Computed values

Calculations on tetragonal WFe$_2$Ni [P4/mmm, tetragonal] ((001)-plane biaxial strain: -1.6%) with PET-OMat-S (machine-learned potential) yield an E(ε) − E(0) of 5.955 meV/atom and an average in-plane normal stress (+ tensile, − compressive) of -5.344 GPa.

With SOGGA, we obtain for Cu2CdSnTe4 [I-42m] (+1.5% uniaxial strain along [100]) an E(ε) − E(0) of 0.669 meV/atom and a uniaxial tensile stress (negative in compression) of 0.520 GPa.

Calculations on hexagonal Pt$_2$Si$_3$ [P6$_3$/mmc, hexagonal] (+3% (10$\bar{1}$0) biaxial strain, out-of-plane dimension fixed) with SevenNet-l3i5 (machine-learned potential) yield an E(ε) − E(0) of 26.61 meV/atom and an average in-plane normal stress (+ tensile, − compressive) of 8.071 GPa.

Calculations on Ta6CrMo5 [Immm] (+1.5% biaxial strain in the (010) plane) with CHGNet 0.3.0 (machine-learned potential) yield an E(ε) − E(0) of 3.408 meV/atom and an average in-plane normal stress (+ tensile, − compressive) of 2.120 GPa.

With r2SCAN meta-GGA, we obtain for monoclinic Cd$_2$Zn$_2$Se$_3$Te [C2, monoclinic] ((001)-plane biaxial strain: -0.5%) an E(ε) − E(0) of 0.403 meV/atom and an average in-plane normal stress (+ tensile, − compressive) of -0.360 GPa.

With PET-OMat-S (machine-learned potential), we obtain for trigonal Ti$_5$Mo$_4$ [P$\bar{3}$m1, trigonal] ((10$\bar{1}$0)-plane biaxial strain: +2.4%) an E(ε) − E(0) of 3.996 meV/atom and an average in-plane normal stress (+ tensile, − compressive) of 1.419 GPa.

With DFT (PBEsol), we obtain for tetragonal Ta$_2$Ru$_4$CoNi [P4/mmm, tetragonal] (uniaxial strain ∥ [001]: -3%, transverse dimensions constant) (remark: doubtful) an E(ε) − E(0) of 15.59 meV/atom.

Calculations on orthorhombic Ti$_6$Co$_5$Ir [Immm, orthorhombic] (under uniaxial strain of -1% in the [010] direction) with PET-OMat-S (machine-learned potential) yield an E(ε) − E(0) of 0.640 meV/atom and a uniaxial tensile stress (negative in compression) of -1.504 GPa.

Calculations on InN (indium nitride) (strained +1.12% in shear between [1$\bar{1}$00] and [11$\bar{2}$0]) with DFT-LDA yield an E(ε) − E(0) of 0.289 meV/atom and a τ of 0.550 GPa.

Calculations on monoclinic In$_4$N$_3$P [Cm, monoclinic] ((001)-plane biaxial strain: +0.8%) with PET-MAD-S 1.6 (machine-learned potential) yield an E(ε) − E(0) of 1.290 meV/atom and an average in-plane normal stress (+ tensile, − compressive) of 1.424 GPa.

Calculations on SrCuSeF [P4/nmm] (+1.5% biaxial strain in the (001) plane, other dimensions held) with CHGNet 0.3.0 (machine-learned potential) yield an E(ε) − E(0) of 2.854 meV/atom and an average in-plane normal stress (+ tensile, − compressive) of 1.548 GPa.

Calculations on rhombohedral NaCdI$_3$ [R$\bar{3}$, rhombohedral] ((0001)-plane biaxial strain: +1%) with PET-OMat-S (machine-learned potential) yield an E(ε) − E(0) of 0.676 meV/atom and an average in-plane normal stress (+ tensile, − compressive) of 0.283 GPa.